Calculated properties

C (space group Fd-3m), Hf on C's site, net spin 1 μB at charge +1 and 0 μB at charge 0 / r²SCAN (remark: this method missed its lab check) / (0/+) defect level above the top of the valence band: 0.14 eV / donor ionization energy (0/+): 4.22 eV
amorphous In-Ga-Zn oxide (In:Ga:Zn = 4:1:1), O atom (bonded to 2 In, 1 Ga and 1 Zn at 1.90 to 2.32 Å), defect-free, quenched sample 3 / r²SCAN (remark: such values missed their lab check; a learned potential made the glass) / ¹⁷O C_Q: -2.93 MHz / electric-field-gradient (EFG) asymmetry η: 0.47